r2SCAN run on ScAg3As2O8 [C2/m, No. 12], under 6 GPa (remark: without LO-TO splitting) finished: maximum zone-center phonon frequency (no LO-TO splitting) = 879 1/cm
r2SCAN run on Sr2ZnPbS4 [P2/m, No. 10] (remark: without LO-TO splitting) finished: maximum zone-center phonon frequency (no LO-TO splitting) = 291 1/cm
GFN1-xTB (tight binding) run on Ga4NAs3 [Amm2, No. 38] (remark: without LO-TO splitting) finished: maximum zone-center phonon frequency (no LO-TO splitting) = 320 1/cm
HSE06 run on Hf2NbGe [P4/mmm, No. 123] (remark: without LO-TO splitting) finished: maximum zone-center phonon frequency (no LO-TO splitting) = 201 1/cm
PBEsol run on LiBeAs [P63mc] (remark: without LO-TO splitting) finished: maximum zone-center phonon frequency (no LO-TO splitting) = 509 1/cm
HSE06 run on PbNb2O6 [C2/m, No. 12], biaxially strained by +1.5% in the (001) plane (remark: without LO-TO splitting) finished: maximum zone-center phonon frequency (no LO-TO splitting) = 860 1/cm
PET-OMat-S (machine-learned potential) run on Pb2Ge2STe3 [R3m, No. 160], +3.6% biaxial strain parallel to (0001), zero out-of-plane strain (remark: without LO-TO splitting) finished: maximum zone-center phonon frequency (no LO-TO splitting) = 183 1/cm
LDA run on TiP [Fm-3m, No. 225] (remark: without LO-TO splitting) finished: maximum zone-center phonon frequency (no LO-TO splitting) = 376 1/cm
rVV10 run on B1 PbSe, biaxially strained by -0.5% in the (110) plane (remark: without LO-TO splitting) finished: maximum zone-center phonon frequency (no LO-TO splitting) = 48 1/cm; vs expt.: unstrained PbSe (Fm-3m): zone-centre TO phonon 5.4 meV (far-infrared reflection)
LDA+U run on ZnCrF6 [R-3, No. 148] (remark: doubtful: it relaxed to a cell whose proportions differ from the given one's by over 8%; without LO-TO splitting) finished: maximum zone-center phonon frequency (no LO-TO splitting) = 613 1/cm
SevenNet-l3i5 (machine-learned potential) run on hexagonal Pd2Ge, shear strain of +3.6% between the [0001] and [11-20] directions (remark: without LO-TO splitting) finished: maximum zone-center phonon frequency (no LO-TO splitting) = 219 1/cm
optPBE-vdW run on Rb2InGaS4 [P2/m] (remark: without LO-TO splitting) finished: maximum zone-center phonon frequency (no LO-TO splitting) = 285 1/cm
PBEsol run on SnGe6Si [I-4], +3% biaxial strain in the (001) plane, other dimensions held (remark: without LO-TO splitting) finished: maximum zone-center phonon frequency (no LO-TO splitting) = 334 1/cm
rev-vdW-DF2 run on LaPdAs [P63/mmc, No. 194] (remark: without LO-TO splitting) finished: maximum zone-center phonon frequency (no LO-TO splitting) = 207 1/cm
PBEsol run on Mg3ZrAg4 [P4/mmm] (remark: without LO-TO splitting) finished: maximum zone-center phonon frequency (no LO-TO splitting) = 243 1/cm
PET-OMat-S (machine-learned potential) run on CdZn4Se2Te3 [R3m], +2% uniaxial strain along [1-100], other dimensions held (remark: without LO-TO splitting) finished: maximum zone-center phonon frequency (no LO-TO splitting) = 208 1/cm